Relaxed structures from a DFT study of these cases:
- an N dangling bond (backed by two Si and one Ga) with added F near the interface of Si3N4 on the polar faces of Al0.25Ga0.75N
- an N dangling bond (backed by two Si and one Ga) near the interface of Si3N4 on the polar faces of Al0.25Ga0.75N

They can include metastable forms and reference structures, such as a clean host or a free molecule. Learned potentials proposed many of the starting structures, and made any amorphous part.

A periodic cell (Al20FGa55H20N146Si50), relaxed in HSE06:
292
Lattice="11.4786 0 0 -0.4415 11.4701 0 -0.3003 -0.2072 23.7841" pbc="T T T"
H 7.284 10.314 0.016
N 10.199 1.208 0.467
N 0.04 6.636 0.534
N 9.176 4.415 0.677
N 6.992 1.984 0.799
N 3.832 2.719 0.83
N 0.752 3.526 0.834
N 6.089 5.031 0.767
N 2.123 8.903 0.841
N 10.563 9.685 0.822
N 4.307 11.078 0.768
N 8.304 7.376 0.918
N 5.243 8.045 0.912
N 1.637 0.419 0.953
N 3.1 5.809 0.965
N 7.469 10.424 1.001
Ga 8.745 2.502 1.236
Al 0.405 1.682 1.35
Ga 10.14 7.861 1.329
Al 9.25 10.973 1.309
Ga 6.538 0.278 1.419
Ga 3.364 0.896 1.429
Ga 5.687 3.194 1.394
Ga 10.953 4.876 1.391
Ga 7.834 5.577 1.441
Ga 1.787 7.054 1.371
Al 0.838 10.192 1.417
Ga 2.579 4.097 1.455
Al 4.763 6.272 1.453
Ga 6.987 8.634 1.541
Ga 3.9 9.332 1.491
N 8.79 2.516 3.247
N 9.224 10.937 3.228
N 0.356 1.756 3.267
N 10.962 4.847 3.305
N 10.099 7.842 3.29
N 0.859 10.076 3.324
N 6.525 0.205 3.367
N 3.493 0.954 3.377
N 5.659 3.321 3.353
N 2.573 4.054 3.402
N 7.823 5.547 3.364
N 4.825 6.33 3.373
N 1.73 7.114 3.368
N 6.945 8.614 3.449
N 3.895 9.321 3.417
Ga 1.685 0.446 3.908
Ga 10.095 1.241 3.932
Ga 6.995 2.013 3.921
Ga 9.2 4.286 3.944
Al 3.039 5.829 3.912
Ga 10.544 9.649 3.924
Ga 3.902 2.753 3.982
Ga 0.8 3.52 3.959
Al 6.085 5.055 3.97
Ga -0.036 6.609 3.987
Ga 8.327 7.342 3.972
Al 5.213 8.078 4.011
Al 2.136 8.854 3.993
Ga 7.451 10.435 3.965
Ga 4.342 11.143 4.031
N 2.995 5.84 5.84
N 1.692 0.456 5.882
N 10.092 1.222 5.884
N 6.981 1.953 5.895
N 3.892 2.745 5.924
N 0.769 3.541 5.915
N 9.245 4.296 5.896
N 6.1 5.038 5.856
N -0.036 6.557 5.938
N 8.329 7.358 5.908
N 5.188 8.125 5.891
N 2.16 8.85 5.894
N 10.531 9.65 5.876
N 7.418 10.451 5.917
N 4.364 11.126 5.982
Al 6.543 0.208 6.527
Ga 0.38 1.73 6.543
Ga 8.755 2.49 6.501
Ga 5.663 3.253 6.529
Ga 2.567 4.048 6.51
Al 10.976 4.798 6.513
Ga 7.865 5.556 6.487
Ga 4.767 6.315 6.512
Al 1.721 7.09 6.481
Ga 10.106 7.873 6.523
Ga 6.97 8.641 6.501
Al 3.891 9.361 6.519
Ga 0.828 10.144 6.541
Ga 9.206 10.913 6.537
Ga 3.448 0.96 6.559
N 6.531 0.207 8.432
N 8.748 2.486 8.443
N 10.978 4.788 8.411
N 7.814 5.549 8.423
N 1.726 7.088 8.372
N 6.939 8.618 8.446
N 3.918 9.321 8.41
N 3.417 0.994 8.523
N 0.409 1.686 8.511
N 5.625 3.276 8.489
N 2.609 4.002 8.468
N 4.817 6.306 8.474
N 10.096 7.91 8.464
N 0.842 10.184 8.515
N 9.204 10.908 8.489
Ga 9.176 4.295 8.997
Al 6.097 5.025 9.049
Ga -0.042 6.609 8.996
Ga 8.307 7.352 9.009
Al 5.215 8.08 9.026
Ga 10.083 1.227 9.104
Ga 6.972 1.988 9.088
Al 3.889 2.752 9.102
Ga 0.842 3.502 9.097
Ga 3.013 5.803 9.092
Ga 2.15 8.851 9.103
Ga 7.421 10.4 9.082
Ga 4.304 11.126 9.061
Al 1.711 0.447 9.164
Ga 10.554 9.691 9.183
N 9.16 4.292 10.923
N 6.12 4.99 10.945
N -0.026 6.649 10.924
N 8.338 7.368 10.92
N 5.203 8.068 10.915
N 10.061 1.285 11.05
N 3.886 2.76 11.004
N 2.951 5.826 11.046
N 7.425 10.396 11.046
N 4.257 11.035 11.001
N 1.677 0.449 11.091
N 7.026 1.967 11.06
N 0.798 3.498 11.07
N 2.172 8.795 11.07
N 10.553 9.75 11.201
Ga 10.927 4.868 11.395
Ga 6.457 0.152 11.591
Al 0.345 1.72 11.64
Al 8.774 2.561 11.571
Ga 5.655 3.217 11.629
Ga 7.853 5.608 11.575
Ga 4.771 6.254 11.563
Ga 10.089 7.901 11.592
Ga 6.974 8.58 11.562
Al 3.92 9.251 11.598
Ga 3.47 0.958 11.705
Al 1.658 7.063 11.669
Ga 2.576 4.046 11.801
Ga 9.125 11.016 11.757
Ga 0.939 10.109 11.862
H 0.25 1.571 13.227
H 3.73 1.109 13.287
N 6.093 -0.002 13.422
N 8.946 2.923 13.382
N 10.725 5.292 13.386
N 6.966 8.24 13.446
F 0.45 4.505 13.495
N 8.128 5.756 13.487
N 4.998 6.069 13.462
N 1.377 7.151 13.544
N 9.976 7.844 13.492
N 4.055 8.66 13.549
N 5.572 3.121 13.728
N 2.939 4.209 13.695
N 9.021 -0.017 13.804
N 1.573 9.802 13.8
H 6.543 3.371 13.94
H 4.267 9.592 13.94
Si 9.141 4.516 13.953
Si 8.391 7.408 14.011
Si 5.478 7.582 14.046
Si -0.223 6.91 14.133
Si 4.536 4.616 14.23
Si 2.385 8.331 14.309
Si 5.609 1.334 14.45
H 9.332 10.983 14.367
H 0.465 2.583 14.474
Si 6.955 11.178 14.485
Si 8.84 1.696 14.57
N 7.256 1.377 15.137
Si 0.92 10.579 15.105
Si 2.18 3.842 15.192
N 0.62 3.108 15.34
N 1.633 0.753 15.35
N 10.701 10.721 15.501
N 9.212 4.316 15.615
N 3.431 2.726 15.735
N 8.459 7.851 15.713
N 4.693 0.457 15.778
N 10.047 1.808 15.789
N 5.685 7.648 15.756
N 6.594 10.171 15.789
N -0.393 6.803 15.87
N 4.704 4.844 15.957
N 2.806 8.039 16.001
Si -0.002 0.91 16.085
Si 10.581 3.417 16.105
Si 3.081 1.16 16.156
H 9.074 5.134 16.193
N 1.932 5.234 16.269
Si 7.03 8.584 16.293
Si 4.367 7.931 16.747
N 1.26 9.992 16.746
Si 9.802 7.608 16.757
Si 5.282 10.859 16.784
H 6.428 2.051 16.925
Si 4.564 3.358 16.866
Si 0.475 5.75 17.015
Si 3.433 5.396 17.06
Si -0.389 10.261 17.122
Si 2.497 9.158 17.446
N 4.237 9.575 17.375
N 11.021 4.252 17.505
N 5.72 2.37 17.591
H 6.808 6.067 17.71
N -0.116 0.373 17.838
N 2.614 1.352 17.793
N 10.284 8.961 17.766
N 6.85 0.123 18.033
N 9.397 6.464 17.953
N 4.044 6.709 17.954
N 7.083 8.776 18.007
N 3.509 4.013 18.072
H 2.029 0.63 18.184
N 0.6 6.765 18.438
H 8.731 2.172 18.561
Si 7.932 6.017 18.661
Si 7.382 10.372 18.728
Si 2.681 2.734 18.797
Si 10.053 3.919 18.942
Si 5.922 1.29 19.015
N 9.647 2.237 18.992
N 8.354 4.457 19.218
Si 10.57 6.536 19.234
N 2.115 8.853 19.188
Si 10.381 0.715 19.253
N 8.991 10.702 19.337
Si 10.118 9.324 19.473
Si 6.505 8.141 19.572
Si 4.271 6.294 19.673
N 4.991 -0.049 19.814
N 1.304 3.046 19.821
Si 1.601 7.279 19.789
N 3.814 2.308 19.99
N 5.423 4.922 20.036
N 10.934 5.009 19.956
N 2.561 5.875 20.129
N 7.5 6.881 20.112
N 4.897 7.942 20.118
N 6.4 2.502 20.232
N 9.899 7.805 20.166
N 6.653 9.768 20.169
Si 7.1 4.077 20.304
N 2.147 0.332 20.362
N -0.019 9.909 20.429
Si 1.724 10.077 20.419
Si 1.132 4.673 20.472
Si 4.895 3.381 20.617
Si 4.79 9.756 20.65
Si 3.779 0.744 20.656
Si 1.135 1.613 20.903
H -0.377 10.723 20.942
N 10.996 0.952 20.991
Si 8.698 7.398 21.321
N 0.696 7.378 21.402
H 0.15 8.237 21.351
N 3.148 9.902 21.515
Si 7.269 10.108 21.768
N 8.378 0.292 22.012
N 7.346 4.34 22.041
N 0.781 4.839 22.188
N 9.545 6.047 22.215
N 8.208 8.762 22.183
H 7.572 0.844 22.322
N 4.073 0.95 22.334
N 4.509 3.654 22.272
N 5.538 10.161 22.252
Si 9.817 1.267 22.365
N 1.671 2.308 22.393
N 10.11 3.048 22.379
H 5.459 6.15 22.401
Si -0.167 6.248 22.491
Si 8.958 4.42 22.688
Si 5.761 4.76 22.797
Si 4.057 10.836 22.802
Si 3.423 2.421 22.893
Si 0.371 3.359 22.894
H 1.892 8.683 23.605
H 10.211 9.458 23.584
H 7.951 7.329 23.692
H 4.972 7.886 23.677

A periodic cell (Al20FGa55H20N146Si50, charge -1, net moment 1 μB), relaxed in HSE06:
292
Lattice="11.4786 0 0 -0.4415 11.4701 0 -0.3003 -0.2072 23.7841" pbc="T T T"
H 7.285 10.301 0.018
N 10.198 1.199 0.469
N 0.039 6.629 0.534
N 9.174 4.407 0.676
N 6.991 1.973 0.793
N 3.831 2.711 0.832
N 0.751 3.52 0.833
N 6.092 5.022 0.767
N 2.124 8.893 0.838
N 10.562 9.676 0.821
N 4.304 11.071 0.771
N 1.636 0.409 0.946
N 8.305 7.368 0.916
N 5.244 8.035 0.912
N 3.101 5.801 0.953
N 7.469 10.414 1.003
Ga 8.742 2.493 1.241
Ga 10.139 7.853 1.334
Al 9.25 10.963 1.314
Ga 6.538 0.268 1.423
Ga 3.361 0.888 1.432
Al 0.407 1.672 1.351
Ga 5.688 3.184 1.395
Ga 10.951 4.867 1.393
Ga 7.834 5.569 1.443
Ga 1.789 7.044 1.373
Al 0.838 10.183 1.417
Ga 2.579 4.091 1.456
Al 4.763 6.261 1.454
Ga 6.987 8.624 1.545
Ga 3.9 9.323 1.492
N 8.79 2.503 3.245
N 9.226 10.924 3.229
N 0.357 1.742 3.264
N 10.962 4.834 3.302
N 10.1 7.83 3.289
N 0.86 10.062 3.321
N 6.526 0.192 3.368
N 3.493 0.941 3.376
N 5.663 3.308 3.35
N 2.575 4.043 3.398
N 7.826 5.536 3.362
N 4.826 6.316 3.37
N 1.732 7.099 3.363
N 6.947 8.601 3.449
N 3.896 9.308 3.414
Ga 1.687 0.43 3.915
Ga 10.096 1.229 3.937
Ga 6.997 1.999 3.93
Ga 9.201 4.273 3.949
Al 3.041 5.816 3.921
Ga 10.546 9.635 3.931
Ga 3.904 2.74 3.985
Ga 0.802 3.507 3.961
Al 6.089 5.042 3.973
Ga -0.034 6.595 3.99
Ga 8.329 7.328 3.98
Al 5.214 8.066 4.014
Al 2.138 8.84 3.996
Ga 7.453 10.422 3.972
Ga 4.344 11.128 4.037
N 3 5.824 5.839
N 1.695 0.434 5.881
N 10.091 1.206 5.882
N 6.987 1.937 5.897
N 3.897 2.727 5.92
N 0.773 3.521 5.907
N 9.249 4.279 5.891
N 6.11 5.021 5.852
N -0.034 6.54 5.931
N 8.331 7.34 5.91
N 5.191 8.113 5.888
N 2.163 8.83 5.892
N 10.535 9.633 5.877
N 7.421 10.436 5.92
N 4.367 11.106 5.983
Al 6.545 0.192 6.537
Ga 0.382 1.709 6.545
Ga 8.761 2.48 6.516
Ga 5.668 3.239 6.535
Ga 2.569 4.03 6.517
Al 10.981 4.781 6.518
Ga 7.875 5.536 6.504
Ga 4.778 6.3 6.511
Al 1.72 7.071 6.492
Ga 10.11 7.854 6.535
Ga 6.973 8.624 6.511
Al 3.89 9.341 6.533
Ga 9.21 10.896 6.548
Ga 3.451 0.942 6.564
Ga 0.833 10.12 6.556
N 6.532 0.191 8.437
N 10.988 4.764 8.398
N 7.833 5.527 8.435
N 1.722 7.061 8.37
N 6.943 8.604 8.449
N 3.913 9.297 8.419
N 3.422 0.971 8.518
N 0.41 1.651 8.495
N 8.756 2.479 8.452
N 5.633 3.259 8.485
N 2.614 3.977 8.46
N 4.843 6.293 8.455
N 10.096 7.89 8.464
N 0.847 10.151 8.522
N 9.207 10.888 8.495
Ga 9.211 4.287 9.048
Ga -0.047 6.574 9.033
Ga 8.312 7.336 9.025
Al 5.221 8.062 9.035
Ga 10.085 1.211 9.111
Ga 6.981 1.975 9.099
Al 3.895 2.731 9.102
Ga 0.836 3.474 9.106
Al 6.111 5.008 9.054
Ga 3.034 5.789 9.079
Ga 2.144 8.802 9.145
Ga 7.423 10.385 9.092
Ga 4.303 11.101 9.075
Al 1.715 0.419 9.162
Ga 10.557 9.664 9.198
N 6.142 4.969 10.945
N -0.068 6.633 10.928
N 8.326 7.361 10.934
N 5.215 8.064 10.921
N 3.913 2.722 10.991
N 0.804 3.392 11.035
N 9.199 4.284 10.965
N 3.035 5.82 10.987
N 4.258 11.007 11.013
N 1.69 0.404 11.078
N 10.052 1.264 11.054
N 7.036 1.95 11.064
N 2.16 8.726 11.106
N 7.424 10.389 11.053
N 10.551 9.733 11.215
Ga 6.454 0.14 11.599
Al 0.354 1.666 11.619
Al 8.782 2.561 11.59
Ga 5.664 3.2 11.627
Ga 11.011 4.824 11.589
Ga 7.871 5.589 11.581
Ga 4.8 6.242 11.56
Ga 10.092 7.873 11.604
Ga 6.972 8.576 11.572
Al 3.902 9.216 11.602
Ga 3.469 0.94 11.705
Ga 2.596 4.045 11.776
Al 1.633 6.912 11.774
Ga 9.127 11.002 11.754
Ga 0.954 10.074 11.864
F 1.244 5.253 12.581
H 0.239 1.52 13.208
H 3.729 1.115 13.287
N 6.103 0.016 13.439
N 8.882 2.947 13.406
N 10.569 5.309 13.486
N 7.991 5.766 13.515
N 5.019 6.097 13.47
N 9.939 7.821 13.506
N 6.95 8.296 13.47
N 1.303 7.339 13.632
N 4.045 8.696 13.569
N 5.631 3.115 13.746
N 3.086 4.163 13.667
N 9.019 0.003 13.82
N 1.633 9.958 13.82
H 6.618 3.321 13.924
H 4.287 9.636 13.921
Si 9.056 4.561 13.986
Si 8.351 7.41 14.017
Si 5.462 7.615 14.052
H 0.362 2.873 14.158
Si 4.62 4.622 14.236
Si -0.255 6.865 14.161
Si 2.362 8.441 14.345
H 9.325 10.989 14.367
Si 5.618 1.348 14.463
Si 6.959 11.183 14.502
Si 8.833 1.722 14.583
N 0.511 3.549 14.912
Si 2.174 3.943 15.076
Si 0.906 10.683 15.108
N 7.265 1.367 15.184
N 1.511 0.881 15.404
N 10.679 10.694 15.529
N 10.118 1.889 15.747
N 9.115 4.305 15.653
N 8.44 7.852 15.73
N 4.655 0.493 15.785
N 3.345 2.775 15.758
N 5.664 7.667 15.768
N 6.582 10.183 15.809
N -0.409 6.809 15.903
Si 10.613 3.529 15.972
N 4.745 4.836 15.975
N 2.797 8.104 16.033
Si -0.102 0.855 16.143
Si 3.019 1.214 16.166
H 8.976 5.112 16.244
N 1.967 5.288 16.241
Si 7.014 8.592 16.302
Si 9.786 7.596 16.765
Si 4.357 7.961 16.766
N 1.286 10.084 16.755
Si 5.266 10.887 16.787
H 6.404 2.063 16.939
Si 4.532 3.355 16.863
Si 0.505 5.773 16.997
Si 3.455 5.405 17.051
Si -0.37 10.229 17.142
N 11.073 4.237 17.444
N 4.243 9.606 17.41
Si 2.503 9.208 17.452
N 5.684 2.365 17.601
H 6.798 6.071 17.717
N 2.602 1.362 17.819
N 10.297 8.941 17.788
N -0.162 0.338 17.863
N 6.848 0.134 18.047
N 9.388 6.451 17.963
N 4.049 6.719 17.958
N 7.075 8.775 18.019
N 3.498 4.032 18.085
H 2.043 0.627 18.221
N 0.603 6.76 18.447
H 8.764 2.159 18.471
Si 7.921 6.009 18.666
Si 7.365 10.369 18.738
Si 2.673 2.751 18.805
Si 10.063 3.909 18.882
Si 5.912 1.289 19.02
N 9.644 2.229 18.974
N 8.351 4.443 19.202
Si 10.567 6.528 19.23
N 2.101 8.867 19.189
Si 10.355 0.704 19.275
N 8.971 10.687 19.363
Si 10.108 9.316 19.489
Si 6.495 8.135 19.578
Si 4.265 6.29 19.671
N 4.98 -0.046 19.823
N 1.292 3.045 19.826
Si 1.6 7.282 19.786
N 10.927 4.988 19.926
N 3.797 2.318 20.007
N 5.422 4.92 20.04
N 2.558 5.878 20.136
N 7.492 6.875 20.119
N 4.888 7.937 20.129
N 6.391 2.496 20.236
N 9.897 7.793 20.174
N 6.635 9.764 20.178
Si 7.104 4.063 20.297
N 2.136 0.331 20.371
N -0.03 9.905 20.449
Si 1.714 10.076 20.431
Si 1.119 4.673 20.465
Si 4.891 3.383 20.62
Si 3.768 0.75 20.66
Si 4.78 9.753 20.655
Si 1.124 1.614 20.904
N 10.983 0.951 20.997
H -0.388 10.72 20.959
Si 8.692 7.39 21.323
N 0.691 7.374 21.405
H 0.142 8.231 21.354
N 3.138 9.896 21.524
Si 7.26 10.103 21.771
N 8.369 0.288 22.021
N 7.348 4.33 22.037
N 0.767 4.836 22.18
N 9.543 6.039 22.214
N 8.201 8.757 22.182
H 7.566 0.834 22.348
N 4.065 0.946 22.339
N 4.509 3.652 22.278
N 5.529 10.157 22.259
Si 9.809 1.262 22.376
N 1.665 2.306 22.394
N 10.107 3.041 22.384
H 5.467 6.145 22.403
Si -0.171 6.246 22.494
Si 8.957 4.412 22.688
Si 5.765 4.754 22.797
Si 4.049 10.832 22.807
Si 3.419 2.418 22.895
Si 0.366 3.356 22.894
H 1.893 8.673 23.603
H 10.209 9.449 23.583
H 7.95 7.323 23.692
H 4.974 7.877 23.677

A periodic cell (Al20FGa55H20N146Si50, charge -2), relaxed in HSE06:
292
Lattice="11.4786 0 0 -0.4415 11.4701 0 -0.3003 -0.2072 23.7841" pbc="T T T"
H 7.279 10.31 0.014
N 10.198 1.201 0.465
N 0.039 6.63 0.53
N 9.173 4.41 0.672
N 6.99 1.975 0.788
N 3.829 2.713 0.828
N 0.751 3.522 0.828
N 6.091 5.025 0.763
N 2.122 8.896 0.834
N 10.561 9.678 0.816
N 4.303 11.073 0.768
N 1.635 0.41 0.941
N 3.1 5.803 0.947
N 8.303 7.37 0.91
N 5.242 8.038 0.906
N 7.468 10.417 0.998
Ga 8.742 2.495 1.237
Al 0.405 1.675 1.347
Ga 10.139 7.854 1.329
Al 9.249 10.966 1.31
Ga 6.536 0.271 1.421
Ga 3.36 0.89 1.429
Ga 5.687 3.186 1.39
Ga 10.951 4.87 1.388
Ga 7.834 5.571 1.439
Al 4.762 6.263 1.45
Ga 1.788 7.046 1.369
Al 0.837 10.185 1.414
Ga 2.578 4.093 1.452
Ga 6.986 8.627 1.539
Ga 3.898 9.325 1.489
N 8.789 2.505 3.24
N 9.225 10.926 3.224
N 0.356 1.744 3.259
N 5.661 3.31 3.345
N 10.962 4.836 3.296
N 10.099 7.831 3.284
N 0.859 10.063 3.316
N 6.524 0.194 3.364
N 3.491 0.942 3.371
N 2.574 4.045 3.393
N 7.825 5.538 3.356
N 4.825 6.318 3.365
N 1.732 7.101 3.358
N 6.946 8.603 3.442
N 3.894 9.31 3.409
Ga 1.685 0.432 3.917
Ga 10.095 1.23 3.936
Ga 6.996 2.002 3.931
Ga 9.2 4.275 3.947
Al 3.039 5.818 3.921
Ga 10.545 9.637 3.931
Ga 3.902 2.742 3.984
Ga 0.801 3.508 3.96
Al 6.089 5.043 3.969
Ga -0.036 6.596 3.989
Ga 8.328 7.33 3.978
Al 5.213 8.069 4.011
Al 2.136 8.841 3.995
Ga 7.451 10.424 3.971
Ga 4.342 11.131 4.036
N 6.11 5.022 5.845
N 2.998 5.825 5.835
N 1.693 0.436 5.878
N 10.089 1.207 5.878
N 6.985 1.939 5.893
N 3.895 2.729 5.916
N 0.771 3.522 5.902
N 9.248 4.281 5.885
N -0.036 6.541 5.925
N 8.33 7.342 5.904
N 5.19 8.116 5.882
N 2.161 8.831 5.887
N 10.533 9.633 5.873
N 7.42 10.437 5.915
N 4.366 11.107 5.978
Al 6.544 0.193 6.539
Ga 8.761 2.482 6.52
Ga 5.666 3.241 6.537
Ga 2.566 4.03 6.522
Al 10.979 4.782 6.521
Ga 7.874 5.537 6.507
Ga 4.779 6.302 6.511
Al 1.717 7.072 6.494
Ga 10.108 7.854 6.54
Ga 6.973 8.625 6.514
Al 3.888 9.341 6.533
Ga 3.45 0.944 6.567
Ga 0.379 1.712 6.552
Ga 0.83 10.121 6.56
Ga 9.209 10.898 6.552
N 6.529 0.192 8.434
N 8.755 2.481 8.449
N 10.986 4.763 8.395
N 7.832 5.528 8.429
N 4.846 6.295 8.447
N 1.717 7.061 8.366
N 6.942 8.606 8.447
N 3.912 9.298 8.415
N 3.42 0.971 8.516
N 0.407 1.655 8.495
N 5.631 3.262 8.482
N 2.61 3.976 8.459
N 10.094 7.888 8.462
N 0.844 10.152 8.519
N 9.206 10.889 8.493
Ga 8.311 7.334 9.037
Al 5.22 8.064 9.038
Ga 10.082 1.213 9.12
Ga 6.98 1.977 9.102
Al 3.893 2.733 9.107
Ga 0.829 3.48 9.129
Ga 9.212 4.291 9.064
Al 6.113 5.011 9.061
Ga 3.035 5.79 9.075
Ga -0.051 6.57 9.051
Ga 2.14 8.801 9.148
Ga 7.422 10.386 9.098
Ga 4.301 11.101 9.08
Al 1.71 0.42 9.167
Ga 10.553 9.661 9.21
N 6.141 4.971 10.945
N -0.071 6.633 10.933
N 8.32 7.361 10.936
N 5.212 8.068 10.918
N 3.917 2.719 10.99
N 0.803 3.39 11.049
N 9.19 4.286 10.964
N 3.046 5.822 10.969
N 4.256 11.007 11.014
N 1.686 0.401 11.075
N 10.047 1.265 11.056
N 7.032 1.949 11.058
N 2.159 8.729 11.099
N 7.421 10.392 11.053
N 10.545 9.733 11.213
Ga 6.453 0.144 11.603
Al 0.35 1.666 11.627
Al 8.778 2.57 11.599
Ga 5.667 3.204 11.632
Ga 7.871 5.591 11.618
Ga 4.8 6.244 11.559
Ga 10.086 7.865 11.635
Ga 6.971 8.578 11.579
Al 3.898 9.214 11.608
Ga 3.463 0.94 11.709
Ga 11.001 4.827 11.68
Ga 2.599 4.044 11.779
Al 1.628 6.911 11.773
Ga 9.124 11.003 11.769
Ga 0.946 10.067 11.869
F 1.312 5.271 12.561
H 0.233 1.481 13.212
H 3.712 1.111 13.286
N 6.105 0.032 13.442
N 8.852 2.964 13.4
N 10.607 5.252 13.497
N 7.931 5.768 13.547
N 4.981 6.105 13.469
N 9.913 7.868 13.525
N 6.931 8.309 13.472
N 1.261 7.339 13.619
N 4.027 8.691 13.567
N 5.644 3.123 13.744
N 3.095 4.131 13.678
N 9.013 0.013 13.814
N 1.632 9.952 13.812
H 6.635 3.334 13.911
H 4.252 9.629 13.931
Si 9.107 4.612 13.953
Si 8.336 7.405 14.008
Si 5.45 7.617 14.047
Si -0.314 6.784 14.11
H 0.411 2.82 14.22
Si 4.623 4.622 14.235
Si 2.33 8.416 14.332
H 9.322 11.007 14.364
Si 5.63 1.36 14.473
Si 6.961 11.189 14.504
Si 8.823 1.752 14.579
N 0.584 3.41 15.034
Si 2.198 3.915 15.099
Si 0.907 10.669 15.102
N 7.263 1.368 15.201
N 1.545 0.856 15.404
N 10.68 10.714 15.515
N 9.12 4.303 15.634
N 10.102 1.886 15.747
N 8.426 7.844 15.733
N 4.668 0.485 15.792
N 3.391 2.761 15.769
N 5.654 7.67 15.765
N 6.584 10.183 15.811
N -0.419 6.796 15.889
Si 10.615 3.529 15.962
N 4.753 4.841 15.979
N 2.788 8.098 16.029
Si -0.082 0.881 16.116
Si 3.04 1.203 16.169
H 8.976 5.104 16.23
N 1.972 5.278 16.248
Si 7.01 8.587 16.297
Si 9.786 7.59 16.743
Si 4.348 7.961 16.759
N 1.269 10.067 16.752
Si 5.268 10.88 16.785
H 6.418 2.054 16.939
Si 4.558 3.36 16.869
Si 0.496 5.772 16.978
Si 3.459 5.402 17.05
Si -0.387 10.241 17.124
N 11.06 4.245 17.446
Si 2.492 9.202 17.442
N 4.235 9.604 17.41
N 5.709 2.369 17.609
H 6.788 6.077 17.723
N 2.607 1.357 17.822
N 10.286 8.947 17.774
N -0.159 0.35 17.851
N 6.852 0.129 18.049
N 9.382 6.462 17.964
N 4.049 6.719 17.958
N 7.067 8.774 18.019
N 3.515 4.031 18.091
H 2.005 0.642 18.198
H 8.792 2.158 18.411
N 0.6 6.762 18.44
Si 7.92 6.015 18.662
Si 7.369 10.365 18.733
Si 2.677 2.751 18.799
Si 10.06 3.916 18.871
Si 5.927 1.288 19.019
N 9.635 2.233 18.975
N 8.346 4.449 19.201
Si 10.564 6.531 19.219
N 2.102 8.866 19.188
Si 10.355 0.71 19.258
N 8.974 10.69 19.359
Si 10.111 9.317 19.472
Si 6.492 8.136 19.574
Si 4.261 6.293 19.666
N 4.985 -0.041 19.826
N 1.292 3.047 19.819
Si 1.596 7.282 19.776
N 10.921 4.992 19.926
N 3.787 2.324 20.018
N 5.421 4.925 20.046
N 2.554 5.88 20.134
N 7.491 6.879 20.12
N 4.887 7.939 20.132
N 6.388 2.499 20.242
N 9.9 7.797 20.171
N 6.637 9.765 20.177
Si 7.102 4.067 20.293
N 2.137 0.331 20.374
N -0.03 9.907 20.44
Si 1.714 10.076 20.424
Si 1.114 4.675 20.455
Si 4.889 3.385 20.619
Si 3.769 0.753 20.657
Si 4.782 9.755 20.651
Si 1.125 1.618 20.896
H -0.39 10.722 20.948
N 10.983 0.957 20.99
Si 8.694 7.396 21.316
N 0.693 7.378 21.406
H 0.141 8.233 21.351
N 3.139 9.898 21.522
Si 7.262 10.103 21.768
N 8.37 0.289 22.019
N 7.347 4.333 22.036
N 0.766 4.838 22.175
N 9.542 6.043 22.213
N 8.204 8.76 22.184
H 7.567 0.836 22.343
N 4.065 0.947 22.339
N 4.509 3.654 22.279
N 5.531 10.159 22.259
Si 9.811 1.265 22.365
N 1.664 2.308 22.39
N 10.105 3.044 22.382
H 5.466 6.15 22.404
Si -0.171 6.248 22.486
Si 8.957 4.416 22.683
Si 5.764 4.757 22.792
Si 4.049 10.834 22.802
Si 3.418 2.42 22.89
Si 0.366 3.358 22.888
H 1.891 8.674 23.598
H 10.207 9.45 23.579
H 7.952 7.326 23.686
H 4.972 7.88 23.672
